Simulation summary

the reaction cyclo[C(C(CH2)2)CCHC(CH3)CHCH]* + O* → cyclo[C(C(CH)(CH2))CCHC(CH3)CHCH]* + OH* on Ru(10-15); rev-vdW-DF2 (remark: not checked against measurements); reaction energy (each species adsorbed separately) 0.02 eV
asymmetric 61.9° grain boundary (1 -5 5)/(-7 -1 1) (Σ17) in CsCl-type IrAl; PBEsol + spin-orbit coupling + Landauer transport (remark: the same calculation in r2SCAN missed its lab check on pure metals' clean boundaries; may not be converged); specific resistance 9.08 fΩ m²; mean electron reflection probability (incident from the (1 -5 5) grain) 73.4 %; mean electron reflection probability (incident from the (-7 -1 1) grain) 74.7 %; Landauer conductance per area 0.08156 ×10¹⁵ S/m²